First-principles data

- In2AlPSbAs (space group Pm): TPSSh median optical transition energy 4.286 eV
- SnGeSe2Te2 (space group P1): HSE06 median optical transition energy 4.075 eV
- BaSr3SnS5 (space group Cm): HSE06 median optical transition energy 5.460 eV
- Rh4Bi3PS4 (space group R3): PBE0 median optical transition energy 3.728 eV